Calculated properties

We ran r²SCAN ΔSCF on r²SCAN+rVV10 geometries on an F atom (in F4Hf; bonded to Hf, and to Si of the surface) of reacted HfF4 (turned into ClF4Hf (with Cl from the slab, on Si)) on Si(100)-(2×1):Cl with Cl–Si–Si–Cl dimers (coverage = 0.85/nm2) (remark: not checked against measurements; other products may be lower) and found that its ΔBE(F 1s) vs. F bonded to Hf in HfF$_{4}$(g) is -0.62 eV, its F 1s XPS shift due to initial-state effects, relative to Hf-bound F in HfF$_{4}$ vapor is 1.50 eV and its final-state term of ΔBE(F 1s) vs. gas-phase HfF$_{4}$ (reference F bonded to Hf) is -2.12 eV.
When Al substituting for Co at the coincidence interface of Si-terminated CoSi2(111) with two sheets of graphene (most stable site, one solute atom per 1.10 nm², matched at 3:7 surface cells, rotated by 10.9°, graphene strained by 0.1% and 0.1%) is calculated with r²SCAN+rVV10 (remark: an idealized interface, with no sites tried inside the graphene), the r$_{min}$(Al–Si) measured from the solute is 2.43 Å, the Q$_{Bader}$(Al solute) is 1.70 e and the Voronoi cell volume of the Al solute is 17.8 Å³.
We ran rev-vdW-DF2 on the reaction Si(CH3)(OCH(CH2N(CH3)2)(CH3))* → dmap* + SiCH3* on Ni(111) (dmap: 1-dimethylamino-2-propoxide) (remark: this method missed its lab check) and found that its activation barrier relative to the adsorbed reactant is 0.91 eV.
When the gas-phase dissociative electron attachment e⁻ + GeCl3(acac) → GeCl3⁻ + acac (acac: acetylacetonato) is calculated with B2GP-PLYP-D3(BJ)//ωB97X-D3(BJ) (remark: not checked against measurements), the thermodynamic energy threshold E$_{thr}$ at 0 K is -0.65 eV.
When wurtzite GaN with Sc on 33.3% of the cation sites ((0001) film at 0% biaxial strain, one quasi-random Ga32Sc16N48 cell) is calculated with r²SCAN+rVV10, the cell volume divided by the number of cation sites is 24.46 Å³, the c/a ratio is 1.573, the mean wurtzite u value is 0.3864 and the (σ$_{xx}$ + σ$_{yy}$)/2 with z along the plane normal, tensile positive is 0.0 GPa.
We ran DLPNO-CCSD(T)/CBS//B3LYP-D4 plus ωB97M-V/SMD solvation on the F⁻-assisted hydrolysis of the Si–Si bond in the silicon cluster model Si(SiH$_{3}$)F$_{2}$-SiH$_{3}$ in aqueous solution (3 additional explicit H₂O, etchant at 1 mol L⁻¹, alternative pathway (associative) rather than the lowest found) (remark: this method missed its lab check) and found that its overall free-energy barrier ΔG‡ (25 °C, largest climb from the reactants or any earlier minimum) is 72.9 kJ/mol.
We ran rev-vdW-DF2 on a 2-atom Rh cluster on α-cristobalite SiO$_{2}$(101) at 4.9 Cl nm⁻² (lowest-energy isomer identified, without surface reaction) (remark: the same calculation in r2SCAN+rVV10 missed its lab check; rests on an intact structure that is metastable against reacting with the surface; the flat form may be barely stable, or a saddle) and found that its per-atom dissociation energy of the supported cluster into isolated adatoms is 0.55 eV, its energy cost of splitting off one atom as an isolated adatom is 1.11 eV, its formation energy per atom relative to the bulk metal is 3.90 eV and its E$_{b}$/n relative to isolated gas-phase atoms (positive = bound) is 2.21 eV.
When SiI3N(C(CH3)(NCH3))(CH3) adsorbed on Ru/Si-terminated CsCl-type RuSi(110) is calculated with detailed balance with unit sticking on rev-vdW-DF2 (remark: this method missed its lab check on binding energies; a lower, chelated state may have been missed), the log10(k$_{des}$/s⁻¹) at 200 °C is 8.7, the log10(k$_{des}$/s⁻¹) at 300 °C is 10.7 and the log10(k$_{des}$/s⁻¹) at 400 °C is 12.0.
When an In atom (bonded to 6 O; 3.84 Å from the defect) at an O vacancy (charge 0; the missing O was bonded to 3 In; nearest metals In at 1.3 Å, In at 1.9 Å, In at 2.5 Å, In at 3.6 Å and In at 3.6 Å) in a-InGaZnO (In:Ga:Zn = 10:1:1) is calculated with HSE06 on r²SCAN geometries (remark: such values missed their lab check, which had only other elements; a learned potential made the glass; includes a lasting rearrangement of the glass), the C_Q(¹¹⁵In) is 245 MHz.
When the reaction AlCH3(g) → AlCH3* (adsorption of a growth species) on clean GaN(11-20) (1.14 nm² cell) is calculated with rev-vdW-DF2//r²SCAN+rVV10 (remark: not checked against measurements), the adsorption energy (negative if bound) is -2.72 eV.
When an O atom (bonded to 2 Si at 1.62 to 1.64 Å with an angle of 123°; 0.4 Å from the defect's centre; 1.4 Å into the amorphous Si4O5N2 from the interface) at an N vacancy (charge 0; spin moment 1 μB; 1.0 Å into the amorphous Si4O5N2 from the interface) in a stack of Si$_{4}$O$_{5}$N$_{2}$ on (001) silicon is calculated with PBEsol ΔSCF on HSE06 geometries (remark: atoms' shifts narrowly missed their lab check; one small model of the interface; the mean of any spin-split line; atoms move off their sites), the O 1s XPS peak shift toward higher binding energy from the average position inside the amorphous Si$_{4}$O$_{5}$N$_{2}$ before the defect is introduced is -0.33 eV.
We ran PBEsol + Landauer transport on the bcc Ta/fcc Rh heterointerface with Ta(110) ∥ Rh(111) as the contact planes (layers listed bottom to top, 9:11 commensurate supercell, up to 0.3% strain, close-packed directions misaligned by 5° between successive crystals) (remark: the same calculation in r2SCAN missed its lab check; an idealized interface) and found that its specific resistance is 0.789 fΩ m², its 1 − T̄ for electrons incident from the lower Ta (T̄ = mean transmission probability) is 56.3 %, its 1 − T̄ for electrons incident from the upper Rh (T̄ = mean transmission probability) is 64.9 % and its ballistic Landauer conductance per unit area is 0.7684 ×10¹⁵ S/m².
When the band of the bend of OH bonded to two Al (the 3rd highest in wavenumber of 3 such; one mode per cell) at the reacting site before the step O-H* + SiMe2(NMe2)2 → O-SiMe2(NMe2)* + HNMe2 on (0001)-oriented α-Al$_{2}$O$_{3}$ with a hydroxylated surface (15.3 bridging OH sites/nm²) (cell area 1.4 nm²) is calculated with r²SCAN+rVV10 (remark: not checked against measurements; less sure, as it couples to atoms that were held), the out-of-plane IR intensity per cell is 4.9 km/mol.
We ran r²SCAN on the point defect Pt$_\text{Si}$ in zinc-blende SiGe (chemically ordered alloy, most stable configuration at every charge state) (remark: not checked against measurements) and found that its defect relaxation volume in charge state +1 at E$_{F}$ = E$_{VBM}$ is 1.7 Å³, its relaxation volume ΔV$_{rel}$ of the +1 charge state, Fermi energy at the conduction band edge is -1.1 Å³, its min. slope of formation energy vs. (001) biaxial tensile strain across orientational variants of the defect, q = +1, E$_{F}$ = VBM is -50 meV/%, its largest (most positive) strain derivative of the formation energy among defect orientations, (001) biaxial tension, charge state +1, Fermi level at the valence band maximum is 8 meV/%, its rate of change of the formation energy with uniaxial-stress tensile strain along [110], q = +1, Fermi energy at the valence band edge, lowest value over orientations is -67 meV/% and its formation energy change per unit tensile strain under [110] uniaxial stress, highest value over orientations, q = +1, E$_{F}$ at the valence band maximum is 19 meV/%.
We ran LDA on Pca2₁ HfO$_{2}$ with 6.25% Y on cation sites, compensated by vacancies on 1.56% of O sites (Hf$_{30}$Y$_{2}$O$_{63}$ SQS (one configuration), (111) film, in-plane strain -1% biaxial, single domain, long axis labelled 1, polarization axis labelled 3 with its sense taken from the fluorite parent) (remark: not checked against measurements) and found that its elastic constant C$_{44}$ is 91 GPa, its elastic constant C$_{55}$ is 93 GPa and its elastic constant C$_{66}$ is 132 GPa.
When yttrium-doped TiO$_{2}$ anatase (2 Y in place of titanium and 1 vacant oxygen site in 8 formula units) (most favorable arrangement found, P1 symmetry, no external stress, a ≤ b in the ideal anatase frame) is calculated with GGA-PBEsol (remark: not checked against measurements; the anatase cell is probably only metastable; the anatase cell is partly reconstructed), the lattice parameter a is 3.648 Å, the b lattice parameter is 3.863 Å, the length of lattice vector c is 10.519 Å, the formula unit volume V$_{fu}$ is 36.84 Å³ and the maximum angular distortion of the unit cell from 90° is 5.6 °.
We ran scalar-relativistic r²SCAN on an isolated neutral Se–In atom pair (lowest-lying state found, central collision (b = 0), energy in the centre-of-mass frame) (remark: not checked against measurements) and found that its closest-approach distance at 1 eV is 1.852 Å, its closest-approach distance at 3 eV is 1.777 Å, its closest-approach distance at 10 eV is 1.618 Å, its closest-approach distance at 30 eV is 1.403 Å, its closest-approach distance at 100 eV is 1.134 Å and its closest-approach distance at 300 eV is 0.903 Å.
When the gas-phase oxygen transfer Ir(C2H4)Cp + N2O → IrO(C2H4)Cp + N2 is calculated with ωB97X-D3(BJ) (remark: spin-contaminated), the singlet TS entropy relative to isolated reactants (T = 298 K, p = 1 bar) is -150.0 J/(mol K) and the ZPE contribution to ΔH‡ relative to the separated reactants on the singlet surface is -1.1 kJ/mol.
When antipolar orthorhombic (Pbca) HfO2 with Ti on 18.8% of the cation sites (stress-free, one quasi-random Hf26Ti6O64 cell) is calculated with r²SCAN+rVV10, the effective coordination number around Ti is 6.5, the average bond distance of Ti to its bonded neighbors is 2.040 Å, the effective coordination number around Hf is 6.8, the average bond distance of Hf to its bonded neighbors is 2.126 Å, the effective coordination number around O is 3.4 and the average bond distance of O to its bonded neighbors is 2.105 Å.
When the etch step *Ti + *NH2 + HBr(g) → *Ti-Br + NH3(g) (HBr turning NH2 into NH3; once the site has reacted with 2 HBr) on bare TiN(100) (1.16 nm² cell) is calculated with RPBE//r²SCAN+rVV10 (remark: not checked against measurements; a barrierless path may exist), the activation energy from the initial state is 0.49 eV, the energy of the transition state relative to the isolated reactants is 0.26 eV, the reverse activation barrier relative to the adsorbed products is 1.86 eV and the E$_{a}$,overall (largest rise from any state to a later one, incl. desorption) is 0.49 eV.
When HP-SnPtLa (at the r2SCAN equilibrium geometry) is calculated with LAK + Boltzmann transport with a constant mean free path (remark: not checked against measurements), the [ρ(B) − ρ(0)]/ρ(0) (orbital, B ⊥ J, mean of three axes, Bλ = 100 T nm) is 1.2 %, the [ρ(B) − ρ(0)]/ρ(0) (orbital, B ⊥ J, mean of three axes, Bλ = 1000 T nm) is 52 %, the relative resistivity change from orbital motion in a longitudinal magnetic field, averaged over three axes at Bℓ = 100 T nm is 0.29 % and the relative resistivity change from orbital motion in a longitudinal magnetic field, averaged over three axes at Bℓ = 1000 T nm is 6.7 %.
When the reaction Li* + F* + SiCl4(g) → Li vacancy + LiCl(g) + SiFCl3(g) at a top Li atom (originally bonded to 5 F) on LiF (100) (1.18 nm² surface cell) is calculated with RPBE//r²SCAN+rVV10 (remark: r2SCAN+rVV10 missed its lab check on which materials etch), the overall ΔE per removed atom is 2.48 eV.
We ran r²SCAN on Sn on Ta's site at the top of the slip by 1/2[1-11] on (110) in Ta (space group Im-3m) (remark: not checked against measurements) and found that its E$_{seg}$ at the site nearest the fault plane, negative for binding is -0.050 eV and its change in fault energy per 1% of sites, estimated for a dilute random solid solution is 8.0 mJ/m².
When monoclinic Hf$_{0.75}$Zr$_{0.25}$O$_{2}$ (P21/c) missing 6.25% of its O atoms, with the resulting vacancies uncompensated (σ = 0, single SQS configuration, Hf$_{24}$Zr$_{8}$O$_{60}$) is calculated with GGA-PBEsol (remark: not checked against measurements), the one third of the trace of the static dielectric tensor at fixed strain is 19.7, the mean electronic dielectric constant is 6.09, the ε$_{min}$^S (static, smallest principal value) is 16.3, the ε$_{2}$^S (static, ε$_{1}$^S ≤ ε$_{2}$^S ≤ ε$_{3}$^S, principal values) is 20.1 and the largest principal static dielectric constant at fixed strain is 22.8.
When a full inhibitor layer of butanethiol (bound by BuSH → C4H9* + S* + ½ H2) on pristine W(110) (inhibitor coverage 2.7 nm⁻² (molecules), 1.48 nm² cell) is calculated with RPBE//r²SCAN+rVV10 (remark: r2SCAN+rVV10 missed its lab check on layers' densities and losses; the first product reacted further; this form may be reached only by further steps), the mean per-molecule reaction energy (ΔE) is -2.41 eV and the reaction energy for refilling the vacancy left by the most weakly bound molecule is -1.88 eV.
When the gas-phase dissociative ionization e⁻ + InH2(OEt) → InH(OEt) + H⁺ + 2 e⁻ is calculated with r²SCAN-D4//ωB97X-D3(BJ) (remark: not checked against measurements), the thermodynamic energy threshold E$_{thr}$ at 0 K is 16.40 eV.
When the reaction [C6H17N2Si]* + Mo(cht)(CO)3 → [C6H17N2Si]Mo(cht)(CO)2* + CO (Mo(cht)(CO)3 = tricarbonyl(cycloheptatriene)molybdenum) at a full inhibitor layer of bis(dimethylamino)dimethylsilane (bound by SiMe2(NMe2)2 → SiC6H17N2* + ½ H2; 2.0 per nm²) on bare Mo(110) (1.54 nm² cell) is calculated with rev-vdW-DF2//r²SCAN+rVV10 (remark: not checked against measurements; an unconfirmed saddle), the apparent barrier (transition state vs. separated reactants) is 1.23 eV and the activation barrier from the adsorbed state is 1.82 eV.
We ran r²SCAN on Cu (space group Fm-3m) (tensile axis [100], superimposed isotropic tension held at 2 GPa, remaining stresses relaxed, with the hydrostatically expanded crystal as the stress and strain reference) and found that its volume change at 1% tensile strain is 0.2 %, its volume change at 2.5% tensile strain is 0.5 %, its volume change at 5% tensile strain is 1.2 %, its volume change at 7.5% tensile strain is 2.1 % and its volume change at 10% tensile strain is 3.0 %.
When the reaction O-H* + SiMe3(NMe2) → O-SiMe3* + HNMe2 (first ligand exchange) on hydroxylated monoclinic HfO2(-111), with 2.3 terminal OH, 2.3 bridging OH and 2.3 H2O per nm² (1.31 nm² supercell) is calculated with rev-vdW-DF2//r²SCAN+rVV10 (remark: r2SCAN+rVV10 missed its lab check on barriers; a higher saddle may lie on the way; a lower path may exist), the activation energy from the adsorbed state is 0.53 eV and the ΔE‡ relative to separated reactants is -0.17 eV.
When the point defect Mn$_\text{i}$ in 2H-AlN (atoms exchanged with reservoirs of the pure elements) is calculated with HSE (remark: a lower state may be missing; a hybrid suits this metal reservoir poorly; not checked against measurements), the energy of formation for net charge -1 with the electron chemical potential at the VBM is 12.79 eV.
When a Zn atom (bonded to 5 O; 3.78 Å from the defect) at interstitial H (charge -1; as a hydroxyl; nearest metals Ga at 2.5 Å, In at 2.6 Å, In at 2.8 Å, In at 2.8 Å and In at 3.1 Å) in low-density amorphous InGaZnO$_{4}$ (5.24 g/cm³) is calculated with HSE06 on r²SCAN geometries (remark: such values missed their lab check; a learned potential made the glass; metals trap two of the electrons, and in HSE06 such forms are almost never as stable as charge +1), the ⁶⁷Zn NQCC (C_Q) is 18.8 MHz.
We ran harmonic transition-state theory on rev-vdW-DF2 on the reaction hfac* → CHC(CF3)O* + CF3CO* on Ir(111) (hfac: hexafluoroacetylacetonate) (remark: this method missed its lab check on barriers) and found that its log10 of the forward rate coefficient in s⁻¹ at 200 °C is 8.8, its log10 of the forward rate coefficient in s⁻¹ at 300 °C is 9.6, its log10 of the forward rate coefficient in s⁻¹ at 400 °C is 10.2 and its log10 of the backward rate constant in site⁻¹ s⁻¹ at 300 °C and unit coverages is 5.1.